DFT results

| Compound | Space group | System | Method | Result |
|---|---|---|---|---|
| Hf-Mo compound Hf2Mo | #63 | -1% uniaxial strain along [010] | v2-sregTM | density of states within about 0.2 eV of the Fermi level 1.083 states/eV per atom |
| Nb-Pt-Al compound Nb6PtAl | #200 | - | DFT-PBEsol | Poisson's ratio (Hill average) 0.314; longitudinal speed of sound in a polycrystal 5.668 km/s; transverse speed of sound in a polycrystal 2.953 km/s; elastic Debye temperature 383.0 K |